Computed values

a lone silver adatom on monolayer MoSe2 was studied in r2SCAN+rVV10, where its closest Se separation at the diffusion saddle point (lowest-barrier hop) equals 2.74 Å, its height above the topmost atom of the clean surface at the saddle point of the lowest-barrier hop equals 2.17 Å, its Bader partial charge at the lowest-barrier hop's transition state equals 0.17 e and its magnitude of the adatom's Hirshfeld spin moment at the transition state of the lowest-barrier hop equals 0.49 μ_B.